Simulation summary

formula	space group	system	measured	method	remark	result
WVS3Se	P3m1	Bi-on-Se substitution, 1 in every 4 substituted	-	HSE06	-	largest spin moment on one atom 0.997 μB
WSSe	R3m	2D sheet, 1 ML	-	PBE+rVV10L	doubtful	electron effective mass 0.69 m_e
WZrS2Te2	P-6m2	Sb-on-Te substitution, 1 in every 8 substituted	-	rev-vdW-DF2	doubtful	density of states within about 0.4 eV of the Fermi level 0.520 states/eV per atom
ordered Ge0.5SiSn0.5C	I-4m2	neutral vacant C site, pure-element reservoirs, 30-atom supercell	-	r2SCAN	-	formation energy 0.16 eV
diamond cubic silicon	-	neutral interstitial H atom, pure-element reservoirs, 32-atom supercell	-	PBE	-	formation energy 1.52 eV
Au3Ag3Sn2	P-6m2	neutral vacant Au site, pure-element reservoirs, 24-atom supercell	-	PBE	doubtful: it includes the strain energy of another functional's geometry	formation energy -0.26 eV
hexagonal GST124	-	2D sheet, 1 ML	-	HSE06	-	computed smallest direct gap 1.156 eV
Ti2HfCN2	Cm	neutral vacant N site (next to 3 Hf and 3 Ti), -1.5% biaxial strain in the (11-20) plane, 24-atom supercell	-	LDA	-	density of states within about 0.4 eV of the Fermi level 0.335 states/eV per atom
ordered Cs0.5K0.5Ag2Cl2I0.5Br0.5	Pm	neutral interstitial H atom, pure-element reservoirs, 24-atom supercell	-	PBE+D3	doubtful: it includes the strain energy of another functional's geometry	formation energy 0.94 eV
GeSb2Se2Te2	R3m	S-on-Se substitution (6-fold site), 1 in every 8 substituted	-	rev-vdW-DF2	-	computed widest gap near the Fermi level 0.422 eV; computed gap between filled and empty levels 0.422 eV
beta-germanium(IV) nitride	P63/m	-	-	HSEsol	-	computed band gap 3.65 eV
InGa2AsSb2	P3m1	(11-20) slab, 6.6 Å thick film	-	r2SCAN+D4	-	electron affinity 4.46 eV
TiO2	Pnma	(001) surface, 4.5 Å film	TiO2 (rutile, P42/mnm): mean surface energy 2.2 J/m² (calorimetry)	PBE	-	surface energy 0.74 J/m2
WMoSe4	P-6m2	Ta substituting for W, 1 in 4	-	PET-OMat-S (machine-learned potential)	doubtful: it includes the strain energy of another functional's geometry	substitution energy -0.83 eV
RuTi	-	(110) thin film, about 9 Å thick, with rhodium in place of the outermost ruthenium	-	LDA	-	mean distance to the nearest neighbour 2.567 Å; height between the outermost atoms 6.545 Å; distance from a replaced site to the nearest atom of the rest of the film 2.513 Å
Ti2AgIn	P4mm	(110) slab, 4.6 Å thick film	-	optB88-vdW	-	computed band gap 0.00 eV